DFT results

According to EAM (force field), NiFeCo2Zr2 (No. 12) has a lowest optical-branch frequency at the BZ center (negative for an imaginary mode) of 111.0 cm-1.